DFT results

Formula	Symmetry	Case	Method	Result	experiment
ordered WS1.4Se0.6	-	point defect Sb_S (site 3 of 7) in a sheet, 1 of 14 replaced	HISS	calculated largest energy gap near the Fermi level 1.770 eV; calculated occupied-unoccupied gap 0.518 eV; M_tot per cell 1 μ_B; largest local magnetic moment (spin contribution) 0.215 μ_B	-
tetragonal Be1 P2	No. 92	point defect Mg_Be, 1 of 16 replaced	hybrid DFT (HSE06)	calculated largest energy gap near the Fermi level 1.812 eV; calculated occupied-unoccupied gap 1.812 eV	-
Mo3Te4	R-3	-	hybrid DFT (HSE06)	calculated largest energy gap near the Fermi level 0.962 eV	band gap = 0 eV (hR15, a metal, no gap)
InGa2AlP4	Pm	Hg substituting for In, 1 in 4	DFT-LDA	calculated largest energy gap near the Fermi level 0.848 eV; calculated occupied-unoccupied gap 0.000 eV	-
cubic Ba6 S8 Zr1	No. 225	point defect P_S (5-fold site), 1 of 16 replaced	hybrid DFT (HSE06)	calculated largest energy gap near the Fermi level 1.791 eV; calculated occupied-unoccupied gap 0.000 eV; M_tot per cell 1 μ_B; largest local magnetic moment (spin contribution) 0.537 μ_B	-
monoclinic C5 Si4 Ti1	No. 8	-	DFT (PBEsol)	calculated largest energy gap near the Fermi level 1.296 eV; calculated occupied-unoccupied gap 1.296 eV	-
monoclinic Ag1 H1 S1	No. 12	point defect O_i⁰, 24-atom host supercell	hybrid DFT (HSE06)	calculated largest energy gap near the Fermi level 1.817 eV; calculated occupied-unoccupied gap 1.817 eV	-
tetragonal As1 Ca2 K2 P1	No. 99	-	hybrid DFT (HSE06)	calculated largest energy gap near the Fermi level 2.233 eV; calculated occupied-unoccupied gap 2.233 eV	-